DFT results

We ran r2SCAN+rVV10 with HSE06 band edges on the face-centered cubic Pd(100)/cubic BaZrO3(100) interface (remark: this method failed a lab check: a barrier's change between two metals on one substrate) and found that its electron barrier is 2.21 eV and its hole barrier is 2.47 eV. We ran r2SCAN+rVV10 on a face-centered cubic Pd(110)/orthorhombic LaOS(201) stack, fit 4 and found that its shortest distance across is 2.06 Å and its interface dipole is 1.01 eV. We ran r2SCAN+rVV10 with HSE06 band edges on monoclinic ZnSiO3(010) on orthorhombic RbO(011) and found that its valence offset (film less substrate) is -3.84 eV and its conduction offset (film less substrate) is -1.79 eV. We ran r2SCAN+rVV10 with HSE06 band edges on cubic SrN2O6(110) on cubic AlP(110), fit 2 and found that its valence offset (film less substrate) is -4.30 eV and its conduction offset (film less substrate) is -0.785 eV. We ran r2SCAN+rVV10 on a hexagonal MnAs(10-10)/rhombohedral Ni3S2(10-11) stack and found that its work of separation is 1.02 J/m², its shortest distance across is 2.31 Å and its contact potential is 0.198 eV. We ran r2SCAN+rVV10 on Pm-3m ErMg(110) on F-43m SiGe(110) and found that its shortest distance across is 2.73 Å and its interface dipole is -1.13 eV. When a chalcopyrite CaGeN2(001)/anticotunnite Cs2S(100) stack is calculated with r2SCAN+rVV10, the work of separation is 0.694 J/m², the shortest distance across is 2.74 Å and the interface dipole is 2.31 eV. When a hexagonal Mg(0001)/hexagonal NaO(0001) stack, fit 2 is calculated with r2SCAN+rVV10, the shortest distance across is 1.91 Å and the interface dipole is 2.15 eV. We ran r2SCAN+rVV10 with HSE06 band edges on cubic GaAs(110) on tetragonal Ba3In2O6(001), fit 2 and found that its valence offset (film less substrate) is 1.39 eV and its conduction offset (film less substrate) is 0.582 eV. We ran r2SCAN with HSE06 band edges on a-ZrO2 with a Mo3Hf overlayer (remark: a learned potential made the glass; doubtful) and found that its hole barrier is 3.99 eV. When a cubic ScPt3(110)/cubic CoAl2O4(110) stack, fit 2 is calculated with r2SCAN+rVV10 (remark: this method failed a lab check: work of separation), the work of separation is 1.86 J/m². When cubic NaCl(110) on cubic AlSb(110), fit 2 is calculated with r2SCAN+rVV10 with HSE06 band edges, the valence offset (film less substrate) is -4.34 eV and the conduction offset (film less substrate) is 0.788 eV. When the tetragonal YB4(110)/cubic CaF2(111) interface is calculated with r2SCAN+rVV10 with HSE06 band edges (remark: this method failed a lab check: a barrier's change between two metals on one substrate), the electron barrier is 2.91 eV and the hole barrier is 6.58 eV. When a TiSi2(010) [Cmcm]/fcc Cu(100) stack is calculated with r2SCAN+rVV10, the work of separation is 4.10 J/m², the shortest distance across is 2.39 Å and the contact potential is -0.379 eV. When rhombohedral MgPdF6(11-20) on rhombohedral TlBiTe2(10-11) is calculated with r2SCAN+rVV10 with HSE06 band edges, the valence offset (film less substrate) is -3.49 eV and the conduction offset (film less substrate) is 0.548 eV. We ran r2SCAN+rVV10 on Pm-3m ZrIr3(100) on Pm-3m TiIr3(100), fit 2 and found that its work of separation is 7.46 J/m², its shortest distance across is 2.69 Å and its contact potential is 0.0409 eV.